DFT results

Calculations on TiTaO4 (space group Cmmm) with r2SCAN+rVV10 yield a formation enthalpy of -3.2 eV atom⁻¹.

Calculations on LiCoSi4 (space group I4/mcm) with DFT-r2SCAN yield a formation enthalpy of -0.1 eV atom⁻¹.

With r2SCAN+rVV10, we obtain for Zr2CH2 (space group P-3m1) a formation enthalpy of -0.9 eV atom⁻¹.

With DFT-HSE06, we obtain for Cs2RhTlH6 (space group Fm-3m) a formation enthalpy of -0.2 eV atom⁻¹.

Calculations on Sr4GeP4 (space group P-43n) with r2SCAN+rVV10 yield a formation enthalpy of -1.2 eV atom⁻¹.

With DFT-r2SCAN, we obtain for ScTiTaO6 (space group P42nm) a formation enthalpy of -3.4 eV atom⁻¹.

Calculations on CaRh6Si4 (space group P-6m2) with DFT-r2SCAN yield a formation enthalpy of -1.0 eV atom⁻¹.

With r2SCAN+U, we obtain for NiCoMn2O6 (space group R3) a formation enthalpy of -1.7 eV atom⁻¹.

With DFT-r2SCAN, we obtain for Zr2GeWN6 (space group R3) a formation enthalpy of -0.9 eV atom⁻¹.

Calculations on YbRu (space group Pm-3m) with DFT-r2SCAN yield a formation enthalpy of 0.0 eV atom⁻¹.

With DFT-r2SCAN, we obtain for Li2AuGa (space group F-43m) a formation enthalpy of -0.5 eV atom⁻¹.

Calculations on MnCrTe2 (space group P4_2/mmc) with r2SCAN+rVV10 yield a formation enthalpy of -0.3 eV atom⁻¹.